DFT results

Formula  System  Method  Remark  log10 uptake rate on Ru(0001) minus log10 uptake rate on HfO2 at 350 °C
bare Ru(0001) surface relative to amorphous HfO2 with 6.7 OH nm⁻²  initial uptake of tricarbonyl(trimethylenemethane)ruthenium after the inhibitor bis(dimethylamino)dimethylsilane (100 Pa; a layer with a one-molecule gap in each cell wherever it stays), precursor partial pressure 10 Pa  transition-state theory on rev-vdW-DF2//r2SCAN+rVV10 (no better than guessing on published processes)  this method missed its lab check on sticking probabilities; first steps on ideal surfaces, not a film's selectivity; one patch of a glass that a learned potential made; this approach missed its lab check on selectivity; uptake on HfO2 is rough; uptake on Ru(0001) may be too high  13.2